Crystal & Symmetry & Theory & Result \\
\hline
Sn2In3RhLa3 & #189 & PBEsol + SOC & plasma frequency 2.4 eV; rms electron speed at EF 0.43 ×10⁶ m/s; electronic density of states N(EF) for both spin directions 0.30 per eV per atom; λe-ph 0.20; electron-phonon coupling parameter for transport 0.22; median phonon energy weighted by α_tr²F(ω)/ω 14 meV \\
CuScSi & #62 & r2SCAN & plasma frequency 2.1 eV; rms electron speed at EF 0.29 ×10⁶ m/s; ħω_ln 22 meV; coupling-weighted RMS phonon energy 28 meV; λ⟨ω²⟩ 150 meV²; phonon energy ħω where cumulative λ(ω) reaches λ/2 25 meV \\
Cu3Ni & #47 & r2SCAN & plasma frequency 6.1 eV; rms electron speed at EF 0.59 ×10⁶ m/s; ħω_ln 19 meV; coupling-weighted RMS phonon energy 22 meV; λ⟨ω²⟩ 48 meV²; phonon energy ħω where cumulative λ(ω) reaches λ/2 21 meV \\
SrBaSi2 & #38 & r2SCAN & plasma energy ħω_p along a 2.8 eV; plasma energy ħω_p in the b direction 1.9 eV; c-axis plasma frequency 1.1 eV \\